r2SCAN+rVV10 predicts that Ba4SiTeI2 in P2/m has a solar energy absorption of an opaque layer of 78 %, a T_vis of a 10 nm film of 67 %, a spectral width of the indefinite-permittivity range of 0.00 eV and a mean interband ε″ (800–2500 nm) of 3.8. DFT-r2SCAN gives orthorhombic Ti3V3Sn2 in Pmm2 a magnetic moment of 0.00 μ_B/atom. DFT-r2SCAN gives LaCuZn in P-62m an average Bader volume per La atom of 23.1 Å3, an average Bader volume per Cu atom of 19.9 Å3 and an average Bader volume per Zn atom of 19.7 Å3. r2SCAN+rVV10 gives C11H8O3 in P-1 a convex hull distance ΔE_hull of 250 meV/atom, a cohesion energy of 5.31 eV per atom and a ρ of 1.57 g/cm³.